Simulation summary

Calculations on orthorhombic dysprosium orthochromite with r2SCAN+rVV10 yield a crystal elongation from the Wulff construction of 1, a flatness of the crystal's equilibrium form of 1.04, an average surface energy of the equilibrium crystal shape of 2.05 J/m^2 and a formation energy of a 5-nanometer particle of -3.133 eV per atom.

With r2SCAN+rVV10, we obtain for Sc3Sb2Te in Immm a crystal elongation from the Wulff construction of 1.01, a flatness of the crystal's equilibrium form of 1.001, an average surface energy of the equilibrium crystal shape of 0.69 J/m^2, a formation energy of a 5-nanometer particle of -1.066 eV per atom and a particle sphericity from the Wulff construction of 0.82.

With r²SCAN, we obtain for V2SiC in P63/mmc a crystal elongation from the Wulff construction of 1.38, a flatness of the crystal's equilibrium form of 1, a Wulff area ratio A_{hkl}/A_total for the dominant form of 46 %, an average surface energy of the equilibrium crystal shape of 2.34 J/m^2, a formation energy of a 5-nanometer particle of -0.377 eV per atom and a particle sphericity from the Wulff construction of 0.94.

With r²SCAN, we obtain for Ba3Zr2O7 in I4/mmm a crystal elongation from the Wulff construction of 1, a flatness of the crystal's equilibrium form of 1.63, a Wulff area ratio A_{hkl}/A_total for the dominant form of 44 %, an average surface energy of the equilibrium crystal shape of 0.87 J/m^2, a formation energy of a 5-nanometer particle of -3.351 eV per atom and a particle sphericity from the Wulff construction of 0.86.

With r²SCAN, we obtain for CoAl6Ge2 in P-62m a crystal elongation from the Wulff construction of 1.33, a flatness of the crystal's equilibrium form of 1, a Wulff area ratio A_{hkl}/A_total for the dominant form of 52 %, an average surface energy of the equilibrium crystal shape of 0.87 J/m^2, a formation energy of a 5-nanometer particle of 0.003 eV per atom and a particle sphericity from the Wulff construction of 0.93.

With r²SCAN, we obtain for Hf4N in Pm-3m a crystal elongation from the Wulff construction of 1, a flatness of the crystal's equilibrium form of 1, a Wulff area ratio A_{hkl}/A_total for the dominant form of 53.6 %, an average surface energy of the equilibrium crystal shape of 1.93 J/m^2, a formation energy of a 5-nanometer particle of -0.481 eV per atom and a particle sphericity from the Wulff construction of 0.93.

Calculations on Sr6Bi3O in Cmc21 with r2SCAN+rVV10 yield a crystal elongation from the Wulff construction of 1.03, a flatness of the crystal's equilibrium form of 1.007, a Wulff area ratio A_{hkl}/A_total for the dominant form of 49 %, an average surface energy of the equilibrium crystal shape of 0.50 J/m^2, a formation energy of a 5-nanometer particle of -1.204 eV per atom and a particle sphericity from the Wulff construction of 0.93.

With r²SCAN, we obtain for Hf2CuP in P21/m a crystal elongation from the Wulff construction of 1.04, a flatness of the crystal's equilibrium form of 1.09, an average surface energy of the equilibrium crystal shape of 1.823 J/m^2, a formation energy of a 5-nanometer particle of -0.615 eV per atom and a particle sphericity from the Wulff construction of 0.90.

With r2SCAN+rVV10, we obtain for BaCa2Ti2O7 in I4/mmm a crystal elongation from the Wulff construction of 1.01, a flatness of the crystal's equilibrium form of 1, a Wulff area ratio A_{hkl}/A_total for the dominant form of 29 %, an average surface energy of the equilibrium crystal shape of 1.27 J/m^2, a formation energy of a 5-nanometer particle of -3.321 eV per atom and a particle sphericity from the Wulff construction of 0.92.

With r²SCAN, we obtain for Ba3NiRuIrO9 in P-3m1 a crystal elongation from the Wulff construction of 1.06, a flatness of the crystal's equilibrium form of 1, a Wulff area ratio A_{hkl}/A_total for the dominant form of 27 %, an average surface energy of the equilibrium crystal shape of 0.891 J/m^2, a formation energy of a 5-nanometer particle of -1.880 eV per atom and a particle sphericity from the Wulff construction of 0.94.

With r2SCAN+rVV10, we obtain for Sr3B2S6 in C2/c a crystal elongation from the Wulff construction of 1.06, a flatness of the crystal's equilibrium form of 1.13, a Wulff area ratio A_{hkl}/A_total for the dominant form of 28 %, an average surface energy of the equilibrium crystal shape of 0.50 J/m^2, a formation energy of a 5-nanometer particle of -1.531 eV per atom and a particle sphericity from the Wulff construction of 0.90.

With r2SCAN+rVV10, we obtain for Sc3Te in Cmcm a crystal elongation from the Wulff construction of 1.04, a flatness of the crystal's equilibrium form of 1.07, a Wulff area ratio A_{hkl}/A_total for the dominant form of 36 %, an average surface energy of the equilibrium crystal shape of 1.152 J/m^2, a formation energy of a 5-nanometer particle of -0.485 eV per atom and a particle sphericity from the Wulff construction of 0.95.

With r²SCAN, we obtain for Sr3InCrO6 in R-3c a crystal elongation from the Wulff construction of 1.17, a flatness of the crystal's equilibrium form of 1, a Wulff area ratio A_{hkl}/A_total for the dominant form of 48 %, an average surface energy of the equilibrium crystal shape of 1.157 J/m^2, a formation energy of a 5-nanometer particle of -2.560 eV per atom and a particle sphericity from the Wulff construction of 0.94.

Calculations on Ca3CdSe4 in P-43m with r2SCAN+rVV10 yield a crystal elongation from the Wulff construction of 1, a flatness of the crystal's equilibrium form of 1, an average surface energy of the equilibrium crystal shape of 0.55 J/m^2, a formation energy of a 5-nanometer particle of -1.500 eV per atom and a particle sphericity from the Wulff construction of 0.917.

With r²SCAN, we obtain for M-yttrium orthotantalate in C2/c a crystal elongation from the Wulff construction of 1.16, a flatness of the crystal's equilibrium form of 1.39, a Wulff area ratio A_{hkl}/A_total for the dominant form of 32 %, an average surface energy of the equilibrium crystal shape of 1.11 J/m^2, a formation energy of a 5-nanometer particle of -3.447 eV per atom and a particle sphericity from the Wulff construction of 0.90.

Calculations on Y2Au3Al5 in Ibam with r²SCAN yield a crystal elongation from the Wulff construction of 1.03, a flatness of the crystal's equilibrium form of 1.04, a Wulff area ratio A_{hkl}/A_total for the dominant form of 30 %, an average surface energy of the equilibrium crystal shape of 1.308 J/m^2, a formation energy of a 5-nanometer particle of -0.532 eV per atom and a particle sphericity from the Wulff construction of 0.95.

Calculations on Hf3B3C in Cmcm with r2SCAN+rVV10 yield a crystal elongation from the Wulff construction of 1.04, a flatness of the crystal's equilibrium form of 1.03, an average surface energy of the equilibrium crystal shape of 2.77 J/m^2, a formation energy of a 5-nanometer particle of -0.739 eV per atom and a particle sphericity from the Wulff construction of 0.88.

Calculations on Hf3GeO8 in I-42m with r2SCAN+rVV10 yield a crystal elongation from the Wulff construction of 1, a flatness of the crystal's equilibrium form of 1.11, a Wulff area ratio A_{hkl}/A_total for the dominant form of 41 %, an average surface energy of the equilibrium crystal shape of 1.84 J/m^2, a formation energy of a 5-nanometer particle of -3.219 eV per atom and a particle sphericity from the Wulff construction of 0.95.

With r2SCAN+rVV10, we obtain for Cr5Se8 in C2/m a crystal elongation from the Wulff construction of 1.28, a flatness of the crystal's equilibrium form of 3.05, a Wulff area ratio A_{hkl}/A_total for the dominant form of 59 %, an average surface energy of the equilibrium crystal shape of 0.44 J/m^2, a formation energy of a 5-nanometer particle of -0.689 eV per atom and a particle sphericity from the Wulff construction of 0.71.

Calculations on PbCuF6 in P-1 with r2SCAN+rVV10 yield a crystal elongation from the Wulff construction of 1.025, a flatness of the crystal's equilibrium form of 1.78, a Wulff area ratio A_{hkl}/A_total for the dominant form of 35 %, an average surface energy of the equilibrium crystal shape of 0.52 J/m^2, a formation energy of a 5-nanometer particle of -1.960 eV per atom and a particle sphericity from the Wulff construction of 0.87.

Calculations on BiSbS3 in Pnma with r2SCAN+D4 yield a crystal elongation from the Wulff construction of 1.06, a flatness of the crystal's equilibrium form of 1.66, a Wulff area ratio A_{hkl}/A_total for the dominant form of 34 %, an average surface energy of the equilibrium crystal shape of 0.32 J/m^2, a formation energy of a 5-nanometer particle of -0.311 eV per atom and a particle sphericity from the Wulff construction of 0.86.

With r²SCAN, we obtain for CaB4O6F2 in P-1 a crystal elongation from the Wulff construction of 1.211, a flatness of the crystal's equilibrium form of 2.13, a Wulff area ratio A_{hkl}/A_total for the dominant form of 51 %, an average surface energy of the equilibrium crystal shape of 0.53 J/m^2, a formation energy of a 5-nanometer particle of -2.887 eV per atom and a particle sphericity from the Wulff construction of 0.77.

With r2SCAN+rVV10, we obtain for YZrBi in I4/mmm a crystal elongation from the Wulff construction of 1, a flatness of the crystal's equilibrium form of 1.201, a Wulff area ratio A_{hkl}/A_total for the dominant form of 49 %, an average surface energy of the equilibrium crystal shape of 1.17 J/m^2, a formation energy of a 5-nanometer particle of -0.457 eV per atom and a particle sphericity from the Wulff construction of 0.92.

With r2SCAN+rVV10, we obtain for GdTiO3 in Pnma a crystal elongation from the Wulff construction of 1, a flatness of the crystal's equilibrium form of 1.01, a Wulff area ratio A_{hkl}/A_total for the dominant form of 48 %, an average surface energy of the equilibrium crystal shape of 1.636 J/m^2, a formation energy of a 5-nanometer particle of -3.409 eV per atom and a particle sphericity from the Wulff construction of 0.95.